First-principles data

Within DFT-HSE06, a Ru7Nb6Ta(100) slab (space group C2/m) (t_film = 9.2 Å) is found to have a D(E) averaged from about 0.2 eV below to about 0.2 eV above E_F of 0.472 states/eV per atom.
Within DFT-PBEsol, an Al6Cu7(10-11) slab (space group R-3m) (t_film = 12.4 Å) is found to have a D(E) averaged from about 0.2 eV below to about 0.2 eV above E_F of 0.288 states/eV per atom.
Within DFT-PBEsol, a PdRh(0001) slab (space group P-3m1) (t_film = 8.9 Å) is found to have a D(E) averaged from about 0.2 eV below to about 0.2 eV above E_F of 1.665 states/eV per atom.
Within DFT-r2SCAN, Al4CoY2Ge2 (space group I4/mmm) is found to have a D(E) averaged from about 0.2 eV below to about 0.2 eV above E_F of 0.223 states/eV per atom.
InCu2Ca (space group Pmma) was studied in DFT-HSE06, where its D(E) averaged from about 0.2 eV below to about 0.2 eV above E_F equals 0.333 states/eV per atom.
Within optB88-vdW, a WTaCN(11-20) slab (space group P-6m2) (t_film = 7.3 Å) is found to have a D(E) averaged from about 0.2 eV below to about 0.2 eV above E_F of 0.561 states/eV per atom.
Within DFT-r2SCAN, an OsZrAs(10-10) slab (space group P-62m) (t_film = 5.7 Å) is found to have a D(E) averaged from about 0.2 eV below to about 0.2 eV above E_F of 0.633 states/eV per atom.
The (110) surface of Y4RuCu3 (space group P4/mmm) (9.6 Å film) was studied in r²SCAN+SOC, where its D(E) averaged from about 0.2 eV below to about 0.2 eV above E_F equals 0.803 states/eV per atom.